| crystal | space group | functional | result |
|---|---|---|---|
| TiTaIn2 | P4/mmm | SevenNet-0 (machine-learned potential) | atomic volume 19.3 Å3/atom |
| ordered SrZnIn1.5Ga1.5 | C2 | DFT (PBEsol) | speed of sound (longitudinal, polycrystalline) 3.652 km/s; speed of sound (shear waves, polycrystal) 1.989 km/s; Debye temperature from elastic constants 232.9 K |